DFT results

formula  case  theory  remark  result
amorphous 1:1:2 indium-gallium-zinc oxide  O atom (bonded to 2 In, 1 Ga and 1 Zn; 3.14 Å from the defect) at an O vacancy holding one H (charge +1; as H on metal; the missing O was bonded to 1 In, 1 Ga and 2 Zn; nearest metals Zn at 1.6 Å, In at 2.0 Å, Ga at 2.5 Å, Zn at 3.1 Å and Zn at 3.3 Å)  r2SCAN  such values missed their lab check; a learned potential made the glass; includes a lasting rearrangement of the glass  C_Q (e²qQ/h) of ¹⁷O -3.58 MHz; quadrupolar asymmetry parameter η$_Q$ 0.87
underdense amorphous InGaZnO$_4$ of density 5.24 g/cm³  O atom (bonded to 2 Ga and 1 Zn at 1.79 to 1.91 Å), quenched, defect-free, sample ID 3  r2SCAN  such values missed their lab check; a learned potential made the glass  C_Q (e²qQ/h) of ¹⁷O 3.62 MHz; quadrupolar asymmetry parameter η$_Q$ 0.33
amorphous 1:1:4 indium-gallium-zinc oxide  O atom (bonded to 1 Ga and 3 Zn; 3.64 Å from the defect) at an O vacancy (charge +2; the missing O was bonded to 1 Ga and 3 Zn; nearest metals Zn at 2.2 Å, Zn at 2.4 Å, Ga at 2.4 Å, Zn at 2.6 Å and Ga at 3.1 Å)  HSE06 on r2SCAN geometries  such values missed their lab check; a learned potential made the glass  C_Q (e²qQ/h) of ¹⁷O 1.77 MHz
amorphous In-Ga-Zn oxide (In:Ga:Zn = 4:2:3)  O atom (bonded to 2 In and 1 Zn; 2.82 Å from the defect) at an O vacancy holding one H (charge +1; as H on metal; the missing O was bonded to 2 In and 2 Zn; nearest metals Zn at 1.8 Å, Zn at 1.9 Å, In at 2.0 Å, In at 2.6 Å and In at 3.7 Å)  LAK on r2SCAN geometries  such values missed their lab check; a learned potential made the glass; the sign means little, as η is near 1  C_Q (e²qQ/h) of ¹⁷O 5.15 MHz
a-In$_2$O$_3$  O atom (bonded to 4 In; to 3 In without the defect; 3.24 Å from the defect) at interstitial H (charge -1; as H on metal; nearest metals In at 1.9 Å, In at 1.9 Å, In at 2.7 Å, In at 2.7 Å and In at 3.4 Å)  LAK on r2SCAN geometries  such values missed their lab check; a learned potential made the glass; usually not the lowest form at this charge; includes a lasting rearrangement of the glass  C_Q (e²qQ/h) of ¹⁷O -2.08 MHz
gallium zinc oxide (amorphous, 1 Ga per 5 Zn)  O atom (bonded to 1 Ga and 3 Zn; 2.89 Å from the defect) at an O vacancy holding one H (charge -1; as H on metal; the missing O was bonded to 4 Zn; nearest metals Zn at 1.7 Å, Zn at 2.1 Å, Zn at 2.2 Å, Zn at 2.7 Å and Ga at 3.1 Å)  r2SCAN  such values missed their lab check; a learned potential made the glass; it may ionize in a larger cell; metals trap two of the electrons, and in HSE06 such forms are almost never as stable as charge +1; the sign means little, as η is near 1  C_Q (e²qQ/h) of ¹⁷O 2.50 MHz; quadrupolar asymmetry parameter η$_Q$ 0.94
amorphous 2:1:2 indium-gallium-zinc oxide  O atom (bonded to 3 In and 1 Zn; 3.08 Å from the defect) at an O vacancy (charge +2; the missing O was bonded to 2 In and 1 Zn; nearest metals In at 2.3 Å, In at 2.4 Å, Zn at 2.8 Å, In at 2.8 Å and In at 3.1 Å)  r2SCAN  such values missed their lab check; a learned potential made the glass; the sign means little, as η is near 1  C_Q (e²qQ/h) of ¹⁷O -1.99 MHz; quadrupolar asymmetry parameter η$_Q$ 0.99
amorphous 2:2:1 indium-gallium-zinc oxide  O atom (bonded to 1 In, 2 Ga and 1 Zn; to 1 In and 2 Ga without the defect; 3.47 Å from the defect) at interstitial H (charge +1; as a hydroxyl; nearest metals Ga at 2.4 Å, In at 2.5 Å, Ga at 2.5 Å, Zn at 2.6 Å and Ga at 2.9 Å)  HSE06 on r2SCAN geometries  such values missed their lab check; a learned potential made the glass  C_Q (e²qQ/h) of ¹⁷O -3.97 MHz
amorphous 3:2:1 indium-gallium-zinc oxide  O atom (bonded to 2 Ga and 1 Zn; 3.27 Å from the defect) at an O vacancy (charge 0; the missing O was bonded to 2 In, 1 Ga and 1 Zn; nearest metals Zn at 1.7 Å, Ga at 1.7 Å, In at 2.6 Å, In at 3.0 Å and In at 3.7 Å)  HSE06 on r2SCAN geometries  such values missed their lab check; a learned potential made the glass  C_Q (e²qQ/h) of ¹⁷O 4.62 MHz
amorphous 2:1:3 indium-gallium-zinc oxide  O atom (bonded to 1 In and 3 Zn at 1.96 to 2.12 Å), quenched, defect-free, sample ID 1  r2SCAN with semicore states  such values missed their lab check; a learned potential made the glass  C_Q (e²qQ/h) of ¹⁷O 1.63 MHz
amorphous In-Ga-Zn oxide (In:Ga:Zn = 2:1:1)  O atom (bonded to 2 In and 1 Ga at 1.86 to 2.14 Å), defect-free, quenched sample 4  r2SCAN  such values missed their lab check; a learned potential made the glass  C_Q (e²qQ/h) of ¹⁷O 5.54 MHz; quadrupolar asymmetry parameter η$_Q$ 0.17
amorphous 1:3:2 indium-gallium-zinc oxide  O atom (bonded to 2 Ga and 2 Zn at 1.89 to 2.12 Å), quenched, defect-free, sample ID 3  r2SCAN with semicore states  such values missed their lab check; a learned potential made the glass  C_Q (e²qQ/h) of ¹⁷O -3.69 MHz
amorphous 10:1:1 indium-gallium-zinc oxide  O atom (bonded to 4 In; 3.30 Å from the defect) at an O vacancy (charge +2; the missing O was bonded to 3 In; nearest metals In at 1.9 Å, In at 2.2 Å, In at 2.6 Å, In at 3.5 Å and In at 3.7 Å)  LAK on r2SCAN geometries  such values missed their lab check; a learned potential made the glass; the structure isn't a minimum in HSE06; includes a lasting rearrangement of the glass  C_Q (e²qQ/h) of ¹⁷O -1.55 MHz